1. gaseous Ir(thd)(CO)2⁺, doublet, cation of: dicarbonyl(2,2,6,6-tetramethyl-3,5-heptanedionato)iridium: ωB97X-D3(BJ) zero-point energy E<sub>ZP</sub> 8.239 eV
2. dried amorphous SiO2, with strained, exposed Si and 1.4 free OH per nm², reaction Ru(tmm)(CO)3 → Ru(tmm)(CO)2* + CO (Ru(tmm)(CO)3 = tricarbonyl(trimethylenemethane)ruthenium) at a full inhibitor layer of aniline (bound by aniline → C6H6N* + H*; 1.4 per nm²), less one molecule per cell,, 1.45 nm² cell: ωB97M-V//r²SCAN+rVV10 (remark: not checked against measurements; an unconfirmed saddle; one patch of a glass that a learned potential made; the slab has a lower form) transition-state energy referenced to the reactants at infinite separation 1.08 eV, E<sub>TS</sub> − E<sub>IS</sub>, with the adsorbed state as initial state (IS) 1.79 eV, inhibitor-induced shift in transition-state energy (inhibited minus uninhibited surface, each at its best site) 0.09 eV
3. wurtzite GaN with La on 41.7% of the cation sites, stress-free, one quasi-random Ga28La20N48 cell: DFT (PBEsol) (remark: not checked against measurements) a-axis lattice constant 3.540 Å, c-axis lattice parameter 5.532 Å
4. the gas-phase reaction CH3CH(CH3)CH3 → CH3CHCH3 + CH3: a collision-limit estimate on PBE0-D3(BJ) with Lindemann falloff (remark: not checked against measurements) decadic logarithm of the maximum rate coefficient in s⁻¹ at 300 °C in 100 Pa of N<sub>2</sub> -12.3
5. gaseous W(PH3), name: (phosphine)tungsten: B2GP-PLYP-D3(BJ)//ωB97X-D3(BJ) (remark: a ground state's spin is unsure; the neutral has a lower form) quintet → septet electronic energy change ΔE<sub>el</sub> 0.11 eV
6. adsorbate-free Ir (111) facet, C atom (bonded to 3 H and Ga; C-Ga 1.95 Å; one of 2 alike) of intact adsorbed GaMe3, adsorption density 0.98 nm⁻²: PBEsol ΔSCF on r²SCAN+rVV10 geometries (remark: not checked against measurements; at best metastable, as a reacted form is lower) ΔBE(C 1s) vs. C bonded to 3 H and Ga in GaMe3(g) (adsorbate-free surface work function added) -0.54 eV
7. Si<sub>42</sub>C<sub>10</sub>O<sub>64</sub> model of amorphous silicon oxycarbide containing 9 at.% carbon and no hydrogen, reaction Si-O + HF → Si-F + H-O of one molecule with one Si-O bond, at one 1.7 Å bond picked for a low transition state, with the attacked Si bonded to 3 O and 1 C, and the leaving O to 2 Si at an angle of 125° to the bond, before the molecule comes: r²SCAN+rVV10 (remark: the glass is a bond-switching model) Bader charge on the attacked Si atom 3.09 e, atoms-in-molecules (AIM) net charge of the leaving oxygen -1.61 e
8. the reaction SiHI3* → SiI3* + H* on Si-terminated CoSi2(111): harmonic transition-state theory on r²SCAN+rVV10//rev-vdW-DF2 (remark: the same calculation in rev-vdW-DF2 missed its lab check on barriers; the saddle is mainly another motion than the bond's breaking) log10 k<sub>f</sub>(200 °C) in s⁻¹ 11.7, log10 k<sub>f</sub>(300 °C) in s⁻¹ 11.9, log10 k<sub>f</sub>(400 °C) in s⁻¹ 12.0, log₁₀(k_−1/s⁻¹), reverse step, per site with θ = 1 for each reacting adsorbate, T = 300 °C -1.0, log10 of the reactive uptake coefficient per gas-surface collision at T = 300 °C -0.3
9. m-HfO<sub>2</sub>, nitrogen–scandium defect pair (N<sub>O</sub>–Sc<sub>Hf</sub>), charge +1, at a 3-fold site of O, C1 symmetry, local vibrational mode: the only one, mainly a stretch of O-N: r2SCAN meta-GGA (remark: its lab check passed, but had no case like this) wave number within the harmonic approximation 964 cm^-1, harmonic frequency ω with nitrogen-15 substituted for the defect's nitrogen-14 atom 946 cm^-1, harmonic LVM frequency with one ¹⁶O located 1.40 Å from the defect N replaced by ¹⁸O 941 cm^-1
10. α-Al2O3 [R-3c], Ni on Al's site: DD-RSH-CAM (remark: this charge state isn't settled) r<sub>min</sub>(Ni–O), charge state q = +1 1.90 Å, displacement of Ni from the lattice site in charge state +1 0.10 Å, r<sub>min</sub>(Ni–O), charge state q = 0 1.90 Å, displacement of Ni from the lattice site in charge state 0 0.02 Å, r<sub>min</sub>(Ni–O), charge state q = -1 1.98 Å, displacement of Ni from the lattice site in charge state -1 0.03 Å
11. Sn<sub>2</sub>CuLi<sub>2</sub> [I4<sub>1</sub>/amd], r2SCAN-optimized geometry: LAK + Boltzmann transport with a constant relaxation time (remark: the same calculation in r2SCAN missed its lab check on Hall coefficients for a constant mean free path) ordinary low-field Hall coefficient R<sub>H</sub> for B ∥ a at 295 K (negative for electrons) 3.70 ×10⁻¹⁰ m³/C, normal Hall coefficient at 295 K in a weak magnetic field parallel to c (negative for n-type conduction) 1.94 ×10⁻¹⁰ m³/C, ordinary R<sub>H</sub> at 295 K (low-field limit, directional average, negative if electron-like) 3.11 ×10⁻¹⁰ m³/C
12. aqueous Si–Si hydrolysis of the silicon model cluster SiH<sub>2</sub>(OH)–SiH<sub>3</sub>, direct reaction in pure water with 3 more waters included explicitly, no intermediate adduct: DLPNO-CCSD(T)/CBS//B3LYP-D4 plus ωB97M-V/SMD solvation (remark: this method missed its lab check) free energy of the pre-reaction complex with respect to the isolated reactants at 25 °C 16.4 kJ/mol, ΔG(TS1) vs. separated reactants (Si-O forms, Si-Si breaks, H transfer, 25 °C) 114.3 kJ/mol, Gibbs free energy change from the separated reactants to the bond-cleaved intermediate bearing a new group on the central atom at 25 °C 92.7 kJ/mol, Gibbs free energy of the product complex relative to the separated reactants at 25 °C -89.9 kJ/mol